Computed values

| Compound | Symmetry | Case | Functional | Surface energy [J/m2] |
|---|---|---|---|---|
| monoclinic CsW2ReTe3 | P2_1/m | (100) face | r²SCAN+rVV10 | 0.26 |
| tetragonal GaAlSb2 | I-42d | (101) face | r²SCAN | 0.73 |
| orthorhombic LaTaON2 | Pna2_1 | (111) face | r²SCAN | 1.68 |
| monoclinic La2BC | C2/m | (10-1) face | r²SCAN | 0.77 |
| antifluorite Na2O | - | (110) face | r²SCAN | 0.60 |
| orthorhombic Mo3NiB3 | Cmcm | (113) face, NSP calculation | r²SCAN | 3.12 |
| hexagonal Ni6GeP2 | P-62c | (10-12) face, NSP calculation | r²SCAN | 1.36 |
| monoclinic ZnTi2O4F2 | C2 | (10-1) face | r²SCAN | 0.76 |